* the aqueous cleavage of the Ga-O bond of Ga(OH)2(H2O)-OIn(OH)2(H2O) (a cluster model of an oxide of In, Ga, Zn or Sn, such as IGZO or ITO) by HF2⁻, 3 further explicit waters, etchant at 1 mol/L, a path on which the metal first binds the new group: B3LYP-D4/C-PCM (remark: this method missed its lab check; rough, as its top isn't a saddle; the metal has fewer neighbors than in many solids, so may react far more easily than its film; the metal may hold too few waters; ωB97M-V's barriers on metals are below measured ones; forms with a further bridge, which can be much lower, were left out) Gibbs free energy rise ΔG (25 °C, between the two barrier-defining points of ωB97M-V) 26.1 kJ/mol
* HF2⁻ attack on the Ge-Ge bond of Ge(OH)-Ge in water, at a corner site of a ten-atom Ge cluster capped with H that models a Ge(111) surface, 3 additional explicit water molecules, 1 M etchant, associative mechanism: B3LYP-D4/C-PCM (remark: this method missed its lab check; ωB97M-V's barriers for Ge and SiGe are far above those from measured etch rates) Gibbs free energy rise ΔG (25 °C, between the two barrier-defining points of ωB97M-V) 137.6 kJ/mol
* Si–Ge bond oxidation reaction between Si(OH)3-GeH3 (cluster representation of SiGe) and the aqueous H2O2/HF system, stepwise oxidation mechanism, with 3 additional explicit waters, etchant as a preformed complex at 1 M: B3LYP-D4/C-PCM (remark: this method missed its lab check; ωB97M-V's barriers for Ge and SiGe are far above those from measured etch rates) Gibbs free energy rise ΔG (25 °C, between the two barrier-defining points of ωB97M-V) 78.0 kJ/mol